DFT results

Q: What does DD-PBE0 give for a substitutional H on an O site in amorphous tin zinc oxide (Sn/Zn = 2/1) (averaged over sites) (remark: a learned potential made the glass; not checked against measurements)?
A: The reaction energy per H of filling the vacancy from H2 gas (negative if favourable) (charge 0 when empty and +1 when filled, Fermi level at the conduction band minimum) is -0.37 eV and the reaction energy per H of filling the vacancy from H2 gas (negative if favourable) (charge +2 when empty and +1 when filled, Fermi level at the conduction band minimum) is -0.74 eV.